Calculated properties

1. tetragonal Cu₄NiRh₂ in I4/mmm, No. 139, in the Rh₂NiZn₄ lattice: PBEsol+DMFT long-time d-shell moment in the paramagnet (maximum over sites) 0.562 μ_B, largest instantaneous d-shell moment m_inst 1.168 μ_B, ratio of the quasiparticle effective mass to the band mass 1.696